Simulation summary

AM05 predicts that ordered Zr₀.₁₂₅Ti₀.₈₇₅N (P2/m, no. 10) (+3.6% axial strain in the [001] direction) has a calculated band gap of 0.00 eV.
PBEsol gives CoCu (P63/mmc) a formation energy of 0.15 eV per atom.
PBE+D3 gives Sn₂Cu₅Ag₄Sb (Cm, no. 8) ((001)-plane biaxial strain: -4.5%) a density of states within about 0.4 eV of the Fermi level of 0.291 states/eV per atom.
PET-OMat-S (machine-learned potential) gives ordered HgS₀.₈Te₀.₂ (I4̄m2, no. 119) a lowest optical phonon at the zone centre (negative if imaginary) of 13.47 cm⁻¹.